First-principles data

Q: What does rev-vdW-DF2 with spin-orbit coupling give for a 4-layer GaS slab stacked AbbA BaaB AccA CaaC from bottom to top (site order: bottom to top, uppercase = anion) (remark: not checked against measurements)?
A: The share of the conduction band minimum on layer 1 from the bottom is 20 %, the share of the conduction band minimum on layer 2 from the bottom is 32 %, the share of the conduction band minimum on layer 3 from the bottom is 30 % and the share of the conduction band minimum on layer 4 from the bottom is 18 %.